{"formula": "CrV2Te2Se4", "sg": "Pc", "xc": "r2SCAN+rVV10", "largest local spin moment inside an integration sphere [μ_B]": 2.84}
{"formula": "Ca₃ZnP", "sg": "Pnma", "xc": "r2SCAN+rVV10", "average QTAIM atomic volume of Ca [Å^3]": 16.4, "average QTAIM atomic volume of Zn [Å^3]": 47.1, "average QTAIM atomic volume of P [Å^3]": 41.4}